{"compound": "SrOsF6", "space_group": "P-1", "method": "r²SCAN", "Os 5d PDOS per atom integrated over occupied states": 5.4, "occupied Os 5d band center relative to the valence band maximum [eV]": -3.89, "F 2p PDOS per atom integrated over occupied states": 5.6, "occupied F 2p band center relative to the valence band maximum [eV]": -5.60}
{"compound": "ScZr4Ru", "space_group": "#12", "system": "99Ru Mössbauer spectroscopy", "method": "r²SCAN", "Ru isomer shift δ (vs. Ru metal) [mm/s]": 0.04, "Ru quadrupole coupling constant [mm/s]": 0.60, "electric field gradient (EFG) V_zz at ruthenium nuclei [×10²¹ V/m²]": 7.76, "electric field gradient asymmetry η at the ruthenium nucleus": 0.19}
{"compound": "titanium nickel tin", "space_group": "#62", "method": "r²SCAN", "mean imaginary dielectric constant ε₂ due to interband transitions at wavelengths of 800 to 2500 nm": 32}
{"compound": "Co19Ge12", "space_group": "P1", "method": "r²SCAN", "PDOS(E_F) of cobalt 3d orbitals per eV per atom of Co": 0.62, "PDOS(E_F) of germanium 4s orbitals per eV per atom of Ge": 0.023, "PDOS(E_F) of germanium 4p orbitals per eV per atom of Ge": 0.16}
{"compound": "Sc4CoPt2Zn", "space_group": "#166", "method": "r²SCAN", "resistivity–mean free path product along the worst axis [×10⁻¹⁶ Ω m²]": 18.8}
{"compound": "CaNiCu2", "space_group": "#166", "method": "r²SCAN", "plasma frequency [eV]": 5.36, "RMS Fermi velocity [×10⁵ m/s]": 6.32, "resistivity–mean free path product (ρλ) [×10⁻¹⁶ Ω m²]": 11.2, "smallest intraband plasma frequency [eV]": 3.65, "largest principal plasma frequency [eV]": 6.03, "ρλ product along the best axis [×10⁻¹⁶ Ω m²]": 9.02}
{"compound": "Ba3LaAg4", "space_group": "P4/mmm", "method": "r²SCAN", "R(450 nm) [%]": 44, "R(550 nm) [%]": 34, "R(633 nm) [%]": 36, "R(650 nm) [%]": 37}
{"compound": "Ca2Zn2In", "space_group": "#65", "method": "r²SCAN", "abs. cross section per particle volume (small sphere in water, 400–700 nm) [μm²/μm³]": 29, "abs. cross section per particle volume (small sphere in water, 700–1350 nm) [μm²/μm³]": 3.7}